Computed values

r2SCAN+U predicts that CsZn2UCl8 (cesium zinc uranium chloride) in R-3, No. 148 has a magnetic moment per atom of 0.2 μB/atom.

DFT-r2SCAN gives Cr3IrB3 (chromium iridium boride) in Cmcm, No. 63 a magnetic moment per atom of 0.0 μB/atom.

DFT-r2SCAN gives the Ca-Mn-Ir-Ga compound Ca2MnIr3Ga4 in P-4m2, No. 115 a magnetic moment per atom of 0.0 μB/atom.

DFT-r2SCAN gives Zr4MnNiAs2 (zirconium manganese nickel arsenide) in Pm, No. 6 a magnetic moment per atom of 0.0 μB/atom.

DFT-r2SCAN predicts that Y4Co3 in R-3m has a magnetic moment per atom of 0.0 μB/atom. In the lab, Y4Co3 (phase not stated) shows a saturation moment per atom of 0.013 μB (4.2 K, crystalline compound).

r2SCAN+U+rVV10 gives CoRe2O8·4H2O in P-1, No. 2 a magnetic moment per atom of 0.1 μB/atom.

DFT-r2SCAN predicts that La2Co3IrP4 (lanthanum cobalt iridium phosphide) in P-4m2, No. 115 has a magnetic moment per atom of 0.0 μB/atom.

r2SCAN+rVV10 predicts that UOBr3 in C2/m has a magnetic moment per atom of 0.0 μB/atom.

r2SCAN+U predicts that Sr2CoRhO5 in Cmc21 has a magnetic moment per atom of 0.0 μB/atom.

DFT-r2SCAN gives the Rh-Pd-Au compound RhPd12Au3 in P4/mmm, No. 123 a magnetic moment per atom of 0.3 μB/atom.

DFT-r2SCAN predicts that Hf3Co2NiGa3 in P-62m has a magnetic moment per atom of 0.0 μB/atom.

DFT-r2SCAN predicts that PbCePuO2 (lead cerium plutonium oxide) in I4mm, No. 107 has a magnetic moment per atom of 1.1 μB/atom.

DFT-r2SCAN gives NaAlNpO5 in C2/c a magnetic moment per atom of 0.0 μB/atom.

DFT-r2SCAN predicts that Sr2LaRuO6 in P21/c has a magnetic moment per atom of 0.0 μB/atom.

DFT-r2SCAN gives the Mn-Fe-Rh compound MnFeRh6 in P4/mmm, No. 123 a magnetic moment per atom of 0.1 μB/atom.

r2SCAN+rVV10 gives Rb3U2TiS6 (rubidium uranium titanium sulfide) in C2/m, No. 12 a magnetic moment per atom of 0.6 μB/atom.